compound & symmetry & case & experiment & theory & remark & electron effective mass [electron masses] \\
\hline
InBN2 & P3m1 & on the lattice of GaBN2 & - & rMS-RPBEl & - & 0.29 \\
15R-silicon carbide & - & ε_[1-100] = -0.8%, uniaxial & unstrained SiC (15R, R3m): electron mass 1 m_e & mBJ & - & 0.39 \\
wolframite InTaO4 & P2/c & - & - & LAK & - & 1.10 \\
C6H6N4O2 & P-1, triclinic & at p = 6 GPa & - & r2SCAN+D3(BJ) & doubtful: the cell isn't fully relaxed & 2.00 \\